formula & symmetry & system & method & remark & formation energy E$_{f}$ [eV] \\
\hline
Ge3 N8 Si3 & R3 & neutral vacancy on the N sublattice (next to 1 Ge and 2 Si), 28-site supercell, all Δμ = 0 relative to the elemental phases & GGA-PBE & - & 3.84 \\
rutile MgF$_{2}$ & - & neutral F self-interstitial, in-plane strain: -2.4% biaxial, plane: (001), cell size: 24 atoms, μ_Mg at the Mg-rich limit & PBE+D3 & doubtful: it includes the strain energy of another functional's geometry & 6.86 \\
Sr$_{3}$Zn$_{4}$Sb$_{4}$ (strontium zinc antimonide) & C2/m & neutral vacancy on the Sb sublattice (6-fold site), 33-site supercell, all Δμ = 0 relative to the elemental phases & GGA-PBEsol & - & -0.22 \\
orthorhombic perovskite BaTiO$_{3}$ & - & neutral vacancy on the O sublattice (next to 1 Ti), 30-site supercell, all Δμ = 0 relative to the elemental phases & revPBE & doubtful: it includes the strain energy of another functional's geometry & 5.28 \\
β-AlF$_{3}$ & - & neutral vacancy on the Al sublattice (site 2 of 2), in the fluorine-rich limit, using a cell of 24 atoms & GGA-PBEsol & doubtful: it includes the strain energy of another functional's geometry & 3.65 \\
Ge1 N4 Si2 & P2$_{1}$/m & neutral vacancy on the Si sublattice (site 2 of 2), 42-site supercell, all Δμ = 0 relative to the elemental phases & GGA-PBEsol & - & 11.95 \\
ScInGa2O6 & P-3m1 & neutral O vacancy (next to 1 Ga and 3 Sc), 30-atom cell, from the pure elements & GGA-PBE & doubtful: it includes the strain energy of another functional's geometry & 4.98 \\
Cr3Si-type Mo$_{3}$Os & - & neutral Os-on-Mo antisite defect, in the osmium-rich limit, using a cell of 32 atoms & r2SCAN+D3(BJ)-ATM & - & 0.35 \\
Ti2CoNiSi8 & Cmmm & neutral Ti vacancy, 24-atom cell, from the pure elements & GGA-PBEsol & doubtful: it includes the strain energy of another functional's geometry & 4.20 \\
Hf$_{2}$Mo$_{2}$C$_{3}$ (hafnium molybdenum carbide) & R3m & neutral vacancy on the Mo sublattice (6-fold site), 28-site supercell, all Δμ = 0 relative to the elemental phases & PET-OMat-S (machine-learned potential) & - & 4.76 \\
C1 Ge5 & P3m1 & neutral He at an interstitial site, in the carbon-rich limit, using a cell of 24 atoms & DFT-LDA & doubtful: it includes the strain energy of another functional's geometry & 0.60 \\
NiAl2 & P-3m1 & neutral H interstitial, 27-atom cell, Ni-rich & r2SCAN+rVV10 & doubtful: it includes the strain energy of another functional's geometry & 0.27 \\
Ba$_{3}$ZrTi$_{2}$O$_{9}$ (barium zirconium titanium oxide) & Amm2 & neutral Zr-on-Ti antisite defect, 30-site supercell, all Δμ = 0 relative to the elemental phases & PET-OMat-S (machine-learned potential) & - & -0.86 \\
In$_{2}$GaAl$_{3}$N$_{6}$ (indium gallium aluminum nitride) & P3m1 & neutral In-on-Al antisite defect (site 2 of 3), 36-site supercell, all Δμ = 0 relative to the elemental phases & MACE-MPA-0 (machine-learned potential) & - & 2.90 \\
B11 TiAu & - & neutral Ti-on-Au antisite defect, in the gold-rich limit, using a cell of 32 atoms & GGA-PBE & - & 2.18 \\
MgS (magnesium sulfide) & P3m1 & neutral S-on-Mg antisite defect (site 7 of 8), in the magnesium-rich limit, using a cell of 64 atoms & MS2 & doubtful: it includes the strain energy of another functional's geometry & 8.63 \\